Formula, Functional, B-O distance to the leaving ligand in the reactant [Å], Total Wiberg-Mayer bond order to the leaving ligand, Bader charge on the leaving ligand in the reactant [e], Electronic dissociation energy to unrelaxed fragments [kJ/mol]
gas-phase reaction BMe2(OAc) → BMe2 + OAc, PBE0-D3(BJ), 1.615, 1.21, -0.78, 563